Simulation summary

MoCrN [P4/nmm, no. 129], on the lattice of NbCrN; DFT-PBEsol; density of states within about 0.2 eV of the Fermi energy 0.572 states/eV per atom
Ti<sub>4</sub>Mo<sub>3</sub>Rh [Pmmm, no. 47]; DFT-r2SCAN; heat of formation -0.29 eV atom⁻¹
BaMgPt<sub>2</sub>Zn [I-4m2, no. 119]; PET-MAD-S 1.6 (machine-learned potential); Hill shear modulus 28.60 GPa; VRH-averaged elastic modulus E 75.98 GPa; single-crystal elastic constant C11 109.6 GPa; single-crystal elastic constant C12 43.42 GPa; single-crystal elastic constant C13 62.98 GPa; single-crystal elastic constant C33 108.4 GPa
ZnSe [P3m1, no. 156], +1% biaxial strain in the (0001) plane; Stillinger-Weber (force field); E<sub>strained</sub> − E<sub>unstrained</sub> 1.623 meV/atom; average in-plane stress (tensile positive) 1.151 GPa
HfSnGe<sub>2</sub>O<sub>8</sub> [I-4, no. 82]; DFT-r2SCAN; effective mass of electrons 0.31 m0
SrS4 [P2/m]; DFT-r2SCAN (remark: doubtful); density of states within about 0.2 eV of the Fermi energy 0.427 states/eV per atom
CsRbPdH4 [P-4n2]; optB86b-vdW; E<sub>mix</sub> (ref. Cs<sub>2</sub>PdH<sub>4</sub> and Rb<sub>2</sub>PdH<sub>4</sub>, both P42/mnm) 6.567 meV/atom
Co<sub>2</sub>RuAl<sub>3</sub> [P4/mmm, no. 123]; AM05; heat of formation -0.62 eV atom⁻¹
Sc<sub>3</sub>GaN [P6<sub>3</sub>/mmc, no. 194]; DFT-HSE06; density of states within about 0.2 eV of the Fermi energy 0.696 states/eV per atom
Pb<sub>2</sub>HgZnS<sub>4</sub> [P3m1, no. 156]; DFT-PBEsol (remark: doubtful); average high-frequency dielectric constant 8.495; polarization-averaged long-wavelength refractive index 2.915
LaCd<sub>2</sub>SnGe [I4mm, no. 107]; PET-OMat-S (machine-learned potential); heat of formation -0.36 eV atom⁻¹
LuSc<sub>3</sub>O<sub>6</sub> [R-3, no. 148]; HLE17 (remark: doubtful); directional harmonic mean hole mass ⟨1/m<sub>h</sub>*⟩⁻¹ 2.721 m0